Computed values

We ran DFT (PBEsol) on the (11-20) surface of FrPbCO3F in P-6m2 (10.8 Å film) and found that its ionization potential is 5.39 eV.

When V₄Pd₄AgAu₃ in C2, no. 5 is calculated with PET-OMat-S (machine-learned potential), the average volume per atom is 15.2 Å3/atom.

When neutral antisite La on the Zr sublattice (La_Zr) (site 2 of 2) in La₄Zr₃O₁₂ in R-3, no. 148 (38-atom host supercell, chemical potentials taken from the elemental phases) is calculated with DFT (PBEsol), the E_form is 3.63 eV.

We ran HSE06+D3 on Ga₆Te₅Se in Cm, no. 8 and found that its theoretical band gap is 1.58 eV.

When S-site As (As_S) in ordered KLiS₀.₅Se₀.₅ in P4mm, no. 99 (1/4 substitution) is calculated with AM05, the total spin moment per cell is 1 Bohr magnetons and the maximum atom-resolved spin moment is 0.625 Bohr magnetons.

When Y-site Lu (Lu_Y) in tetragonal yttrium disilicide (1/10 substitution) is calculated with TPSS, the density of states N(E) averaged over approximately E_F ± 0.4 eV is 0.422 states/eV per atom.

We ran r2SCAN meta-GGA on Ca2LaRh in Cmcm and found that its formation enthalpy is -0.41 eV/atom.

When the Pd₃Te₂ (100) surface in Cmcm, no. 63 (7.8 Å slab) is calculated with DFT-LDA (remark: doubtful), the density of states N(E) averaged over approximately E_F ± 0.2 eV is 0.523 states/eV per atom.